Computed values

According to r²SCAN+rVV10 with HSE06 band edges, orthorhombic InGaN$_2$ (100) [wurtzite (11-20)] with an α-Th (100) overlayer (remark: this method failed a lab check: a barrier's change between two metals on one substrate) has an electron barrier of -0.0734 eV and a hole barrier of 1.67 eV.